| compound | symmetry | theory | result |
|---|---|---|---|
| NbP2 | C2/m | r²SCAN | magnetic moment 0.00 Bohr magnetons per atom |
| monoclinic cesium tin sulfide Cs₂Sn₃S₆ | #12 | r²SCAN | crystal density 4.11 g/cm^3; energy above the lowest-energy combination of other phases 73 meV per atom; atomization energy per atom 3.41 eV/atom |